DFT results

MgHgS2 in Cm, at 300 K by r²SCAN -> κ-weighted median phonon group velocity for transport along the most conductive direction 2.1 km s⁻¹, median heat-carrier lifetime in the most thermally conductive direction 2.9 ps